Ca6AgGa2 (P4_2/mnm, no. 136)
functional: r²SCAN
atomic volume: 29 Å³ per atom

Na2AcIrO6 (P21/c)
functional: r²SCAN
formation energy: -1.7 eV per atom

alpha-YbPdSn
functional: HSE
calculated band gap: 0.0 eV

Nb2PdSe6 (C2/m, no. 12)
functional: r2SCAN+rVV10
Fermi-level DOS projected onto Pd 4d orbitals (per eV per Pd atom): 0.068
Fermi-level DOS projected onto Nb 4d orbitals (per eV per Nb atom): 0.46
Fermi-level DOS projected onto Se 4p orbitals (per eV per Se atom): 0.064

LaAg4In2 (I4/mmm)
functional: r²SCAN
Fermi-level DOS projected onto La 5d orbitals (per eV per La atom): 0.84
Fermi-level DOS projected onto La 4f orbitals (per eV per La atom): 0.099
Fermi-level DOS projected onto Ag 4d orbitals (per eV per Ag atom): 0.047
Fermi-level DOS projected onto In 5s orbitals (per eV per In atom): 0.036
Fermi-level DOS projected onto In 5p orbitals (per eV per In atom): 0.39

C14H7N4O12Rb (P-1, no. 2)
functional: r2SCAN+rVV10
⟨q_Bader⟩(Rb): 0.91 e
⟨q_Bader⟩(C): 0.35 e
⟨q_Bader⟩(O): -0.74 e
⟨q_Bader⟩(N): 0.38 e
⟨q_Bader⟩(H): 0.23 e

La4CN (P2/m, no. 10)
functional: r2SCAN+rVV10
C magnetic moment: -0.03 μB

InNbSeS (P3m1, no. 156)
functional: r²SCAN
distance between the nearest niobium and sulfur atoms: 2.48 Å
distance between the nearest niobium and selenium atoms: 2.59 Å
distance between the nearest indium and sulfur atoms: 2.77 Å